Simulation summary

Ru$_{5}$H [C2/m] by r2SCAN -> ΔE$_{f}$ 0.07 eV per atom
K$_{3}$LaF$_{6}$ [Ia$\bar{3}$] by r2SCAN+rVV10 -> ΔE$_{f}$ -3.54 eV per atom
ZnSnAsP [I212121] by r2SCAN+rVV10 -> ΔE$_{f}$ -0.25 eV per atom
Ba$_{31}$YO$_{31}$N [C2/m] by r2SCAN0 -> ΔE$_{f}$ -2.71 eV per atom
K$_{9}$Sc$_{6}$Sb$_{7}$Se$_{24}$ [C2/m] by r2SCAN+rVV10 -> ΔE$_{f}$ -1.24 eV per atom
CuGeO$_{3}$ [P4$_{2}$/nmc] by r2SCAN+U+rVV10 -> ΔE$_{f}$ -1.42 eV per atom
Ca$_{2}$Cu(PO$_{4}$)$_{2}$ [C2/m] by r2SCAN+U+rVV10 -> ΔE$_{f}$ -2.73 eV per atom
Sr$_{4}$O$_{3}$ [R$\bar{3}$m] by rev-vdW-DF2 -> ΔE$_{f}$ -2.44 eV per atom